Simulation summary

| compound | symmetry | system | theory | remark | result |
|---|---|---|---|---|---|
| gaseous GeCl2(OH2)⁺ | - | doublet, cation of: aquadichlorogermanium | ωB97X-D3(BJ) | - | charge on the Ge atom from Hirshfeld population analysis (HPA) 0.57 e; charge on each chlorine atom by Hirshfeld partitioning 0.01 e; Hirshfeld charge on the aqua ligand 0.40 e; spin population (Hirshfeld) of the germanium atom 0.59; Hirshfeld ρs per Cl atom 0.18; Hirshfeld spin population on the aqua ligand 0.05 |
| TaB | Cmcm | - | RPBE | not checked against measurements | G/A (ballistic) across (001) 0.557 ×10¹⁵ S/m²; G/A (ballistic) across (100) 0.443 ×10¹⁵ S/m²; G/A (ballistic) across (010) 0.551 ×10¹⁵ S/m²; G/A (ballistic) across (110) 0.460 ×10¹⁵ S/m²; G/A (ballistic) across (101) 0.485 ×10¹⁵ S/m²; G/A (ballistic) across (011) 0.558 ×10¹⁵ S/m² |